With HSE06 hybrid DFT, we obtain for Co<sub>2</sub>BaO<sub>4</sub> (Cmc2<sub>1</sub>, #36) a formation energy of -1.79 eV atom⁻¹.
Calculations on Pt<sub>5</sub>Mg<sub>3</sub>O<sub>12</sub> (Pmmm, #47) (spin-unpolarized) with r2SCAN meta-GGA yield a formation energy of -1.30 eV atom⁻¹.